{"formula": "LiErSe2", "sg": "R-3m", "case": "biaxial ε∥ = -1.2%, (0001) plane", "xc": "DFT-PBE", "remark": "doubtful", "electronic DOS in a window of about ±0.2 eV centered on the Fermi energy [states/eV per atom]": 0.838, "spin polarization near EF [%]": -71.86}
{"formula": "CoNiSi2", "sg": "Pmc2_1", "xc": "DFT-PBEsol", "electronic DOS in a window of about ±0.2 eV centered on the Fermi energy [states/eV per atom]": 0.336}
{"formula": "Ta2MoSi6", "sg": "C222", "xc": "DFT-r2SCAN", "electronic DOS in a window of about ±0.2 eV centered on the Fermi energy [states/eV per atom]": 0.269}
{"formula": "AgInSb2", "sg": "P-6m2", "xc": "SCAN", "remark": "doubtful", "electronic DOS in a window of about ±0.2 eV centered on the Fermi energy [states/eV per atom]": 0.485}
{"formula": "ThAu", "sg": "Cmcm", "case": "+1% biaxial strain in the (001) plane", "xc": "DFT-r2SCAN", "electronic DOS in a window of about ±0.2 eV centered on the Fermi energy [states/eV per atom]": 1.044, "mean magnitude of the group velocity on the Fermi surface [10⁵ m/s]": 3.424, "strain-induced change in total energy [meV atom⁻¹]": 1.748, "average in-plane stress (σxx + σyy)/2 (tensile > 0) [GPa]": 1.065}
{"formula": "SrPbTiSnSe6", "sg": "F-43m", "xc": "vdW-DF-cx", "electronic DOS in a window of about ±0.2 eV centered on the Fermi energy [states/eV per atom]": 0.530}
{"formula": "Sn2CGe", "sg": "R3m", "case": "[1-100] axis strained uniaxially by +2%", "xc": "DFT-PBEsol", "electronic DOS in a window of about ±0.2 eV centered on the Fermi energy [states/eV per atom]": 0.191, "mean magnitude of the group velocity on the Fermi surface [10⁵ m/s]": 4.340, "strain-induced change in total energy [meV atom⁻¹]": 2.116, "uniaxial normal stress (compression negative) [GPa]": 1.659}
{"formula": "L10 NiZn", "sg": "P4/mmm", "case": "[110] axis strained uniaxially by +1%", "xc": "DFT-PBEsol", "electronic DOS in a window of about ±0.2 eV centered on the Fermi energy [states/eV per atom]": 0.317}
{"formula": "PdSn4", "sg": "Ccce", "case": "biaxial ε∥ = -2.25%, (100) plane", "xc": "r2SCAN+rVV10", "electronic DOS in a window of about ±0.2 eV centered on the Fermi energy [states/eV per atom]": 0.330}
{"formula": "NiCuAl2", "sg": "P4/mmm", "case": "biaxial ε∥ = -3%, (110) plane", "xc": "DFT-PBE", "electronic DOS in a window of about ±0.2 eV centered on the Fermi energy [states/eV per atom]": 0.233, "mean magnitude of the group velocity on the Fermi surface [10⁵ m/s]": 9.084, "strain-induced change in total energy [meV atom⁻¹]": 21.73, "average in-plane stress (σxx + σyy)/2 (tensile > 0) [GPa]": -9.691}
{"formula": "MgSnAs2", "sg": "R3m", "xc": "DFT-PBEsol", "remark": "doubtful", "electronic DOS in a window of about ±0.2 eV centered on the Fermi energy [states/eV per atom]": 0.071}
{"formula": "AlBNAs", "sg": "Pmm2", "xc": "PW91", "electronic DOS in a window of about ±0.2 eV centered on the Fermi energy [states/eV per atom]": 0.204, "mean magnitude of the group velocity on the Fermi surface [10⁵ m/s]": 8.212}
{"formula": "NiO", "case": "2D form", "xc": "DFT-PBE", "electronic DOS in a window of about ±0.2 eV centered on the Fermi energy [states/eV per atom]": 0.640, "spin polarization near EF [%]": -44.66, "highest spin moment of any atom [Bohr magnetons]": 0.957}
{"formula": "W3Nb3PtAg", "sg": "Pmmm", "xc": "DFT (LDA)", "electronic DOS in a window of about ±0.2 eV centered on the Fermi energy [states/eV per atom]": 0.956}
{"formula": "B2 LiMg", "case": "external pressure of 6 GPa", "xc": "DFT-r2SCAN", "electronic DOS in a window of about ±0.2 eV centered on the Fermi energy [states/eV per atom]": 0.362, "mean magnitude of the group velocity on the Fermi surface [10⁵ m/s]": 10.04}
{"formula": "V3BiSb", "sg": "R-3m", "case": "biaxial ε∥ = +1%, (0001) plane", "xc": "DFT (LDA)", "electronic DOS in a window of about ±0.2 eV centered on the Fermi energy [states/eV per atom]": 1.130}